Computed values

r2SCAN run on Zn6CdO7 (C2), neutral point defect H_{i}, 28-atom cell, μi = μi(pure element) finished: E_f = 0.9 eV
r²SCAN+rVV10 run on Sr2Te3Se3 (Cm) finished: ΔHf = -1.1 eV atom⁻¹
PBEsol run on IrNb (P4/mmm), point defect Mn_{Ir}, substitution level 1/16 finished: electronic DOS in a window of about ±0.4 eV centered on the Fermi energy = 0.837 states/eV per atom, degree of spin polarisation around EF = -4.12 %, total magnetization of the cell = 2.339 Bohr magnetons, highest spin magnetic moment among all atomic sites = 2.635 Bohr magnetons
r²SCAN+rVV10+SOC run on ZrHf4S4Se6 (Cm), isolated sheet, number of layers: 2 finished: electron affinity = 5.1 eV
PBEsol run on Sc3C (R-3m), neutral Sc vacancy (3-fold site), 36-atom cell finished: electronic DOS in a window of about ±0.4 eV centered on the Fermi energy = 1.137 states/eV per atom
r2SCAN run on double half-Heusler InNi2Ti2Sb finished: atomic volume = 17 Å³ per atom
r2SCAN run on Co5Si (P4/mmm), (110)-oriented surface, 5.4 Å thick finished: work function = 4.6 eV
PBEsol run on lanthanum indate (LaInO3) (P6_3/mmc), point defect Y_{La}, substitution level 1/6 finished: computed largest energy gap near the Fermi level = 2.179 eV, computed occupied-unoccupied gap = 2.179 eV
PBEsol run on Nb2HfC3 (P-3m1), (10-10)-oriented surface, 11.0 Å thick finished: electronic DOS in a window of about ±0.2 eV centered on the Fermi energy = 0.285 states/eV per atom
LDA run on CuPdHf, (110)-oriented film, thickness of about 7 Å, with substitution of the outermost Cu by Mn finished: total magnetic moment per atom = 0.8 μB per atom
HSE06 run on Zn4RhZr5 (P4/mmm), (110)-oriented surface, 7.0 Å thick finished: electronic DOS in a window of about ±0.2 eV centered on the Fermi energy = 0.787 states/eV per atom
r²SCAN+D3(BJ) run on SrH2S2 (P-3m1), isolated sheet, number of layers: 2 finished: cleavage energy Ecl = 0.3 J/m²
HSE06 run on GaY5Ge3 (Cm) finished: electronic DOS in a window of about ±0.4 eV centered on the Fermi energy = 0.548 states/eV per atom, ΔH_mix relative to Y5Ga4 (C2/m) and Y5Ge4 (C2/m) = -18.08 meV/atom
r2SCAN run on BaSnS3 (Pnma) finished: atomic volume = 25 Å³ per atom
r2SCAN run on chalcopyrite magnesium germanium phosphide, point defect Nb_{Ge}, substitution level 1/8 finished: a = 5.750 Å, c = 10.77 Å, average nearest-neighbor distance at the 4-coordinate dopant site = 2.405 Å, change in average atomic volume = 1.187 %
SevenNet-0 (machine-learned potential) run on CoMoTaTi (F-43m) finished: ΔHf = -0.3 eV atom⁻¹